DFT results

We ran GW (G0W0@PBE) on ordered Ge0.5Si0.5O2 (Cmmm) and found that its calculated lowest direct bandgap is 4.938 eV. We ran DFT (PBE) on In3Ga2BN6 (P3m1) and found that its calculated lowest direct bandgap is 0.146 eV.